DFT (r2SCAN) gives α-B6O a heat of formation of -0.75 eV/atom. DFT (r2SCAN) predicts that a (111)-oriented Hf2PdN surface (P4/nmm, tetragonal) has a surface energy σ of 1.64 J/m2.